According to r²SCAN + dilute-defect thermodynamics, HfAl3 (space group I4/mmm, no. 139) (off-stoichiometric, +0.2 at.% Al, Strukturbericht D0_22) (remark: this method missed its lab check on diffusion in compounds) has an effective diffusion activation energy, Al vacancy mechanism, c direction, 300 °C, including vacancy formation and migration of 3.99 eV, an effective activation energy for diffusion along c via the Al antisite-vacancy pair at 300 °C (formation + migration) of 4.91 eV, an effective activation energy for diffusion along c via the Hf antisite-vacancy pair at 300 °C (formation + migration) of 7.48 eV and a Q_eff (Al interstitial, ∥ c, 300 °C), formation plus migration of 1.78 eV.